With DFT-HSE06, we obtain for tetragonal K2HgO2 (I4/mmm) a calculated direct band gap of 3.69 eV. With DFT-r2SCAN, we obtain for tetragonal LaPtAlSi2 (I4mm) an average volume per atom of 19.1 Å³ per atom. Calculations on tetragonal NaMn4As3 (P4/mmm) with DFT-PBE yield a maximum local magnetic moment of 3.10 μ_B, a saturation magnetization of 0.00 T, a spin polarization ratio at the Fermi energy (absolute value) of 0.0 % and a lowest energy among non-FM spin configurations, referenced to FM of -49 meV per magnetic atom. Calculations on tetragonal Cu2IO6 (P42/mnm) with r2SCAN+rVV10 yield a density of 6.22 g/cm3, an E_compound − E_competing phases of 0 meV/atom, a cohesive energy (E_coh) of 3.49 eV/atom and a DOS(EF) of 0.24 per eV per atom. Calculations on orthorhombic TaRuOs (Pnma) with DFT-PBE yield an average volume per atom of 15.4 Å³ per atom. With DFT-PBE, we obtain for hexagonal CsCoCl3 (P63/mmc) a density of 3.51 g/cm3 and a cohesive energy (E_coh) of 3.23 eV/atom. Calculations on Rb4BiSbCl12 (R-3) with r2SCAN+rVV10 yield a net magnetization of 0.00 μ_B/atom. Calculations on hexagonal Re2Ni3Si (P63/mmc) with DFT-r2SCAN yield a calculated band gap of 0.00 eV. Calculations on tetragonal ReMn6Ir6 (I4/mmm) (double counting: fixed, kelvin: 600) with PBEsol+DMFT at 600 K with a fixed double counting, paramagnetic yield a DMFT spectral gap in the paramagnetic state of 0.0 eV, a maximum single-axis long-lived local moment of the paramagnetic phase from DMFT of 3.4 μ_B and a maximum DMFT instantaneous local moment √⟨m_z²⟩ of 3.61 μ_B. With r2SCAN+rVV10, we obtain for tetragonal Ba2Sb (I4/mmm) a calculated band gap of 0.00 eV. Calculations on tetragonal BaCu6SiP (P4mm) with r2SCAN+rVV10 yield a net magnetization of 0.00 μ_B/atom. With r2SCAN+D4, we obtain for HfSeS (P3m1) a density of 6.61 g/cm3 and an E_compound − E_competing phases of 2 meV/atom.